Calculated properties

| crystal | space group | method | bulk modulus [GPa] |
|---|---|---|---|
| Hf₁₂Si₁₃ | P2/m | DFT-r2SCAN | 153 |
| Ni4CuGa3 | Cmmm | DFT-r2SCAN | 180 |
| MgNi₄Sn | F-43m | DFT-r2SCAN | 153 |
| Rb₁₂Sc₃In₁₁O₂₆ | R3 | DFT-r2SCAN | 92 |
| Fe₂O(NO₃)₄ | C2/c | r2SCAN+U+rVV10 | 17 |
| LuPa₃N₄ | Cmmm | DFT-r2SCAN | 219 |
| Ca₂La₃Ge₃ | P6₃/mcm | DFT-r2SCAN | 51 |
| Sr2MnMoO6 | P21/c | r2SCAN+U | 136 |